Computed values

With SevenNet-l3i5 (machine-learned potential), we obtain for K4Ge4As2SbP in Cm an E_f of -0.3 eV/atom.
Calculations on Am2O2BrCl in P4mm (1 + 1 superlattice) with PBEsol yield a net magnetic moment μ of 2.0 μB per atom.
With r2SCAN, we obtain for NiPt2Ta in I4/mmm an E_f of -0.7 eV/atom.
With SCAN, we obtain for molybdenum monoarsenide (MoAs) in P-6m2 an E_f of -0.3 eV/atom.